We ran PBEsol on a MgIn₂Sb(0 1 0) slab (space group Cm) (4.1 Å thin film) and found that its surface energy is 0.51 J/m2.

When a chalcopyrite-type CuPN₂(1 1 0) slab (7.7 Å thin film) is calculated with PBE+D4 (remark: doubtful: it includes the strain energy of another functional's geometry), the surface energy is 1.93 J/m2.

When a monoclinic lanthanum niobate(0 1 0) slab (5.7 Å thin film) is calculated with PET-MAD-S 1.6+D3(BJ) (machine-learned potential), the surface energy is 1.15 J/m2.

We ran PET-OMat-S (machine-learned potential) on a Li₂Zn(11-20) slab (space group R3m) (10.0 Å thin film) and found that its surface energy is 0.43 J/m2.

When a Hg₃O₂Cl₂(0 0 1) slab (space group P2₁/c) (12.8 Å thin film) is calculated with PBE+D4 (remark: doubtful: it includes the strain energy of another functional's geometry), the surface energy is 0.51 J/m2.

When an ordered ScTa₀.₅Nb₀.₅O₄(0 1 0) slab (space group Cmmm) (10.4 Å thin film) is calculated with PBE, the surface energy is 0.45 J/m2.

We ran PBE on a CoCu(11-20) slab (space group P-6m2) (6.1 Å thin film) (remark: doubtful: it includes the strain energy of another functional's geometry) and found that its surface energy is 2.43 J/m2.

We ran PW91 on the (001) surface of rock-salt InN (space group Fm-3m) (7.0 Å film) and found that its surface energy is 0.82 J/m2.

When the (110) surface of MgCdS2 (space group P4/mmm) (15.9 Å film) is calculated with PBE (remark: doubtful: it includes the strain energy of another functional's geometry), the surface energy is 0.26 J/m2.

We ran PET-MAD-S 1.6 (machine-learned potential) on an α-sodium disulfide(10-10) slab (17.7 Å thin film) and found that its surface energy is 0.52 J/m2.

We ran r2SCAN on an ordered Mg₀.₅Cd₀.₅S₀.₅Se₀.₅(11-20) slab (space group P3m1) (6.2 Å thin film) and found that its surface energy is 0.47 J/m2.

When a (1 1 1)-oriented surface of cuprous oxide (Cu₂O) (space group Pn-3m) (7.5 Å thin film) is calculated with PBE+U, the surface energy is 0.85 J/m2.

When the (110) surface of CoCuAl (space group F-43m) (7.7 Å film) is calculated with PBEsol, the surface energy is 0.94 J/m2.

When a hexagonal PtPb(11-20) slab (8.6 Å thin film) is calculated with PBE (remark: doubtful: it includes the strain energy of another functional's geometry), the surface energy is 0.74 J/m2.

We ran PET-OMAD-S (machine-learned potential) on a Ti₂CN(11-20) slab (space group R-3m) (7.5 Å thin film) and found that its surface energy is 3.50 J/m2.

We ran revPBE on a CuPt-ordered GaAs₀.₅Sb₀.₅(11-20) slab (space group R3m) (10.4 Å thin film) (remark: doubtful: it includes the strain energy of another functional's geometry) and found that its surface energy is 0.38 J/m2.

When an ordered Hf₀.₅Zr₀.₅MoC₂(0 1 0) slab (space group C2/m) (4.7 Å thin film) is calculated with PBE (remark: doubtful: it includes the strain energy of another functional's geometry), the surface energy is 2.88 J/m2.

When a cubic boron phosphide(1 1 0) slab (14.4 Å thin film) is calculated with r2SCAN (remark: doubtful: it includes the strain energy of another functional's geometry), the surface energy is 2.11 J/m2.

We ran LDA on a SrAuSi₃(1 0 0) slab (space group I4mm) (4.4 Å thin film) (remark: doubtful: it includes the strain energy of another functional's geometry) and found that its surface energy is 1.08 J/m2.

When a TiAl₂(1 0 0) slab (space group Cmmm) (7.8 Å thin film) is calculated with PET-MAD-S 1.6 (machine-learned potential), the surface energy is 1.89 J/m2.

When a Rb₂Pd₃Se₄(0 1 0) slab (space group Fddd) (5.7 Å thin film) is calculated with PBE, the surface energy is 0.59 J/m2.

When a BaNa₂S₂(11-20) slab (space group P-3m1) (6.8 Å thin film) is calculated with MACE-MPA-0 (machine-learned potential), the surface energy is 0.53 J/m2.

When a Be₂MnCo(1 1 0) slab (space group Fm-3m) (5.6 Å thin film) is calculated with PBE (remark: doubtful: it includes the strain energy of another functional's geometry), the surface energy is 2.81 J/m2.

We ran PBE on the (100) surface of RbMoRuAs2 (space group I-4m2) (5.8 Å film) and found that its surface energy is 1.11 J/m2.